Calculated properties

1. Hg5ZnSeTe5 (P1), neutral V_Hg (site 2 of 5), 36-atom cell, from the pure elements: hybrid DFT (HSE06) (remark: doubtful: it includes the strain energy of another functional's geometry) defect formation energy 2.1 eV
2. nickel tantalum oxide (NiTaO4) (I41md): PET-OMat-S (machine-learned potential) GH 56.79 GPa, VRH Young's modulus 149.8 GPa, elastic stiffness c11 292.9 GPa, elastic stiffness c12 47.51 GPa, elastic stiffness c13 102.8 GPa, elastic stiffness c33 167.9 GPa
3. rubidium silver mercury telluride (RbAgHgTe2) (C2/m): DFT (r2SCAN) average volume per atom 36 Å^3/atom
4. In2AlTe4 (I-42m): DFT (PBEsol) (remark: without LO-TO splitting) top zone-centre optical mode 322 cm-1
5. Au-In-Sn compound Au4InSn2 (Pbam): MACE-MPA-0 (machine-learned potential) (remark: doubtful: it relaxed to a cell whose proportions differ from the given one's by over 8%) formation energy -0.1 eV per atom
6. Cu2GaAsSe4 (I-42m), (100) facet, 5.7 Å film: hybrid DFT (HSE06) ionisation energy 6.4 eV
7. Cs4PbGe3Sb4 (Cm): hybrid DFT (HSE06) average volume per atom 38 Å^3/atom
8. hafnium copper germanide (Hf2CuGe2) (C2/m), (001) facet, 8.6 Å film: r2SCAN+SOC specific surface energy 1.8 J/m2